Simulation summary

crystal; space group; system; functional; remark; result
GaCuBe2Te4; I-42m; -; HSE06; -; incompressibility 56 GPa
barium metasilicate; R-3m; +0.75% biaxial strain in the (0001) plane; HSE03; -; computed minimum direct band gap 5.179 eV
copper metavanadate; P-1; -; N12-SX; -; computed band gap 3.50 eV
NbCo3; I4/mmm; at 3 GPa; GGA-PBEsol; -; "average DOS within approximately ±0.2 eV of the Fermi level 1.124 states/eV per atom; mean magnitude of the group velocity on the Fermi surface 2.412 10⁵ m/s; spin polarization near EF -22.27 %; largest local spin magnetic moment μ_spin 0.834 Bohr magnetons; MAE (positive for easy axis) 0.036 meV atom⁻¹; E_MCA/V (easy axis positive) 0.498 MJ/m³"
RhIrCr2Zr4; P4/mmm; -; SevenNet-l3i5 (machine-learned potential); -; "elastic stiffness coefficient c44 12.30 GPa; ν_VRH 0.441; longitudinal acoustic velocity (polycrystalline average) 4.319 km s⁻¹; polycrystalline transverse sound velocity 1.403 km s⁻¹; Debye temperature ΘD from the average sound velocity 181.9 K"
Zr4WGe3; I4/mcm; -; vdW-DF3-opt1; -; atomic volume 18.1 Å^3/atom
GaRu8Ge2; Immm; -; GGA-PBEsol; without LO-TO splitting; ω_max(Γ) 271 cm⁻¹
LaZr2Sn; Cmcm; -; r²SCAN; -; "average DOS within approximately ±0.2 eV of the Fermi level 0.920 states/eV per atom; Voigt–Reuss–Hill shear modulus 30.84 GPa; isotropic Young's modulus in the Voigt–Reuss–Hill (VRH) scheme 80.05 GPa; ν_VRH 0.298; longitudinal acoustic velocity (polycrystalline average) 4.061 km s⁻¹; polycrystalline transverse sound velocity 2.179 km s⁻¹"